Calculated properties

[DFT-r2SCAN] Ga2In2BAs5 (Cm), +2% uniaxial strain along [100], other dimensions held: E_strain = 4.033 meV per atom, axial stress under uniaxial loading (tensile positive) = 2.835 GPa